With v2-sregTM, we obtain for a neutral Te vacancy (next to 3 Ca and 3 Sr) in Sr2Ca3LaTe6 (C2/m) (36-atom cell) a density of states N(E) averaged over approximately E_F ± 0.4 eV of 0.324 states/eV per atom.

Calculations on a neutral germanium antisite on the tin site (GeSn) (site 4 of 5) in Sn5Ge2Si5 (#156) (supercell of 36 atoms) with LDA yield a density of states N(E) averaged over approximately E_F ± 0.4 eV of 0.115 states/eV per atom.

Calculations on boron substituting for phosphorus (BP) in SrScP (#129) (1 of 8 replaced) with r²SCAN+rVV10 yield a density of states N(E) averaged over approximately E_F ± 0.4 eV of 0.713 states/eV per atom.

With HSE06, we obtain for a neutral rhodium antisite on the hafnium site (Rh_{Hf}) in Hf2V3Rh (#166) (supercell of 24 atoms) a density of states N(E) averaged over approximately E_F ± 0.4 eV of 0.664 states/eV per atom.

Calculations on Ca3Pt2Ga9 (#12) with LDA yield a density of states N(E) averaged over approximately E_F ± 0.4 eV of 0.331 states/eV per atom.

With r²SCAN+SOC, we obtain for a neutral zirconium vacancy (VZr) (next to 12 Zr) in YZr11 (#191) (supercell of 36 atoms) a density of states N(E) averaged over approximately E_F ± 0.4 eV of 1.170 states/eV per atom.

With LDA, we obtain for V2W (#194) a density of states N(E) averaged over approximately E_F ± 0.4 eV of 0.854 states/eV per atom.

Calculations on Ti4Ru5Ga (#123) with HISS yield a density of states N(E) averaged over approximately E_F ± 0.4 eV of 0.171 states/eV per atom.

With PBEsol, we obtain for potassium substituting for strontium (KSr) in SrRuRhP2 (#119) (1 of 5 replaced) a density of states N(E) averaged over approximately E_F ± 0.4 eV of 0.312 states/eV per atom.

Calculations on a neutral platinum antisite on the palladium site (PtPd) (14-fold site) in BaPt4Pd8 (#12) (supercell of 26 atoms) with PBEsol yield a density of states N(E) averaged over approximately E_F ± 0.4 eV of 1.195 states/eV per atom.

With r²SCAN+D3(BJ)+SOC, we obtain for Ta3Mo5 (#229) a density of states N(E) averaged over approximately E_F ± 0.4 eV of 0.545 states/eV per atom.

With LDA, we obtain for ordered ZnGeTe0.5Se0.5 (#6) a density of states N(E) averaged over approximately E_F ± 0.4 eV of 0.363 states/eV per atom and a mixing enthalpy with respect to P3m1 ZnGeTe and P3m1 ZnGeSe of 10.35 meV atom⁻¹.